Computed values

Within ωB97X-D3(BJ), the gas-phase ligand-exchange TS for WOF$_4$ + Al(C$_2$H$_5$)$_3$ → WO(C$_2$H$_5$)F$_3$ + Al(C$_2$H$_5$)$_2$F (singlet path, step 2 of 2) is found to have a W-F distance (bond that the reaction breaks) of 2.27 Å, a W-F Mayer bond order (bond that the reaction breaks) of 0.27, a Al-C distance (bond that the reaction breaks) of 2.42 Å, a Al-C Mayer bond order (bond that the reaction breaks) of 0.27, a W-C distance (bond that the reaction forms) of 2.22 Å and a W-C Mayer bond order (bond that the reaction forms) of 0.84.
Within ωB97X-D3(BJ), the encounter complex for gas-phase conversion of WH$_2$F$_4$ and AlH$_3$ into WH$_3$F$_3$ and AlH$_2$F by ligand exchange (singlet) is found to have a W-F distance (bond that the reaction breaks) of 1.84 Å, a W-F Mayer bond order (bond that the reaction breaks) of 1.07, a Al-H distance (bond that the reaction breaks) of 1.73 Å, a Al-H Mayer bond order (bond that the reaction breaks) of 0.41, a W-H distance (bond that the reaction forms) of 1.83 Å and a W-H Mayer bond order (bond that the reaction forms) of 0.51.